Calculated properties

Formula; Symmetry; Functional; DOS at the Fermi level [per eV per atom]
ordered Zr3In0.5Ga0.5; Pm-3; DFT-r2SCAN; 1.07
Al4MnPd3; P4/mmm; DFT-r2SCAN; 0.34